DFT results

Compound & Space group & Functional & Result \\
\hline
BiO3Sr & R-3c & DFT (r2SCAN) & hyperbolic window width 0.00 eV; avg. Im ε_inter for λ from 800 to 2500 nm 0.06 \\
GeP4SiZn2 & I-4 & DFT (r2SCAN) & number of electrons in occupied 3p states per P atom 4.1; normalized first moment of the occupied P 3p projected density of states about the VBM -3.16 eV \\